First-principles data

We ran DFT-HSE06 on B1 lead monotelluride and found that its calculated electronic band gap is 1.29 eV. Measurements on it find a band gap of 0.31 eV (rock salt, 300 K). When thortveitite-type YDS is calculated with HSE06@PBE, the calculated direct band gap is 6.572 eV. We ran DFT (LDA) on Si$_{3}$Ge$_{2}$Sn(11-20) (P3m1, #156) (slab thickness 6.1 Å, H-passivated) and found that its electron affinity (EA) is 3.20 eV. When NbCo$_{2}$SbS$_{2}$(100) (Pmn2$_{1}$, #31) (d$_{slab}$ = 5.4 Å) is calculated with DFT-PBEsol, the surface energy per unit area is 0.85 J/m^2.